Simulation summary

At the optB88-vdW//r²SCAN+rVV10 level, the reaction Ru(tmm)(CO)3 → Ru(tmm)(CO)2* + CO* (Ru(tmm)(CO)3 = tricarbonyl(trimethylenemethane)ruthenium) at a full inhibitor layer of hexafluoroacetylacetone (enol) (bound by Hhfac → C5HO2F6* + ½ H2; 2.7 per nm²) on Cu (111), bare (in-plane cell area 1.48 nm²) (remark: not checked against measurements; a higher saddle may lie on the way; from a constrained structure, not a true saddle; the inhibitors move aside, over an unknown barrier) shows a transition-state energy (relative to the separated reactants) of 1.72 eV, an activation barrier (from the adsorbed state) of 2.24 eV and a shift of the transition-state energy by the inhibitor (inhibited less uninhibited surface, each at its best site) of 1.76 eV.
At the PBE0-D3(BJ) on r²SCAN+rVV10 geometries level, the reaction Si-Si + HF → Si-F + H-Si of one molecule with one Si-Si bond in amorphous SiOₓ with x = 1.5 (modelled as Si44O66) (at one 2.34 Å bond picked as typical, with the attacked Si bonded to 2 O and 2 Si, and the leaving Si to 4 Si at angles of 96°, 97° and 104° to the bond) (remark: barely checked against measurements; the glass is a bond-switching model; other bonds change too; probably about 0.2 eV too low, to judge by coupled cluster on molecules) shows a transition-state energy (relative to the free gas and the empty glass) of 1.53 eV and an activation barrier (from the molecule's lowest state beside the bond) of 1.52 eV.
At the ωB97M-V//r²SCAN+rVV10 level, the reaction CCTBA → CO* + C11H10Co2O5* (dissociative adsorption) on bare (0001)-oriented α-Al2O3 substrate (in-plane supercell area 1.37 nm²) (remark: r2SCAN+rVV10 missed its lab check on barriers; a lower path may exist; its electronic state is in doubt) shows a transition-state energy (relative to the separated reactants) of 0.12 eV and a reverse barrier of 0.58 eV.
According to r²SCAN+rVV10, the reaction Si-N + H2O → Si-OH + H-N of one molecule with one Si-N bond in amorphous Si2N2O (at one 1.75 Å bond picked as typical, with the attacked Si bonded to 1 O and 3 N, and the leaving N to 3 Si at angles of 87° and 134° to the bond) (remark: barely checked against measurements; a learned potential made the glass; probably about 0.2 eV too low, to judge by coupled cluster on molecules; the attacked bond doesn't fully break) has a transition-state energy (relative to the free gas and the empty glass) of 2.46 eV.
At the r²SCAN+rVV10 level, the reaction Hf(OiPr)4 → C12H27HfO4* + H* (by C-H scission; Hf(OiPr)4 = tetraisopropoxohafnium) at a full inhibitor layer of (dimethylamino)trimethylsilane (bound by SiMe3(NMe2) → SiC5H14N* + ½ H2; 2.0 per nm²) on W (110), bare (in-plane cell area 1.48 nm²) (remark: not checked against measurements; an unconfirmed saddle; the inhibitors move aside, over an unknown barrier) shows a transition-state energy (relative to the separated reactants) of 0.46 eV, an activation barrier (from the adsorbed state) of 1.30 eV and a shift of the transition-state energy by the inhibitor (inhibited less uninhibited surface, each at its best site) of 3.81 eV.
At the rev-vdW-DF2//r²SCAN+rVV10 level, the reaction O-H* + MoCl5 → O-MoCl4* + HCl at a full inhibitor layer of bis(dimethylamino)dimethylsilane (bound by SiMe2(NMe2)2 + H* → SiC4H12N* + C2H7N; 2.1 per nm²), less one molecule per cell, on OH-terminated amorphous SiO2 (4.1 OH nm⁻²) (in-plane cell area 1.45 nm²) (remark: not checked against measurements; one patch of a glass that a learned potential made; the reference layer relaxed to a lower form; the slab has a lower form) shows a transition-state energy (relative to the separated reactants) of 0.23 eV, an activation barrier (from the adsorbed state) of 0.91 eV, a shift of the transition-state energy by the inhibitor (inhibited less uninhibited surface, each at its best site) of 0.54 eV, a reaction energy (from the separated reactants to the adsorbed products) of -0.27 eV and a reaction energy (from the separated reactants to the separated products) of 0.03 eV.
At the r²SCAN+rVV10 level, the reaction MoO2Cl2 → MoO2Cl* + Cl* at a full inhibitor layer of trimethoxy(propyl)silane (bound by Si(nPr)(OMe)3 + H* → SiC5H13O2* + CH4O; 2.5 per nm²), less one molecule per cell, on OH-terminated amorphous HfO2 (6.7 OH nm⁻²) (in-plane cell area 1.19 nm²) (remark: not checked against measurements; from a constrained structure, not a true saddle; one patch of a glass that a learned potential made) shows a transition-state energy (relative to the separated reactants) of -1.24 eV, an activation barrier (from the adsorbed state) of 0.28 eV and a shift of the transition-state energy by the inhibitor (inhibited less uninhibited surface, each at its best site) of 0.50 eV.
At the ωB97M-V//r²SCAN+rVV10 level, the reaction [C5H6N]* + Ru(tmm)(CO)3 → [C5H6N]Ru(tmm)(CO)2* + CO (Ru(tmm)(CO)3 = tricarbonyl(trimethylenemethane)ruthenium) at a full inhibitor layer of pyridine (bound by pyridine + H* → C5H6N*; 1.4 per nm²) on OH-terminated amorphous TiO2 (4.1 OH nm⁻²) (in-plane cell area 1.46 nm²) (remark: not checked against measurements; from a constrained structure, not a true saddle; one patch of a glass that a learned potential made; the reference layer relaxed to a lower form) shows a transition-state energy (relative to the separated reactants) of 1.63 eV and an activation barrier (from the adsorbed state) of 2.42 eV.